DFT results

Q: What does DFT-PBEsol give for ordered TiSi0.75Ge0.25 (space group P2/m) (+1% biaxial (001) strain at constant perpendicular cell length)?
A: The calculated energy band gap is 0.00 eV.

Q: What does DFT (LDA) give for AlRbSiO4 (space group P63) (under uniaxial strain of +1.5% in the [11-20] direction)?
A: The calculated energy band gap is 4.22 eV.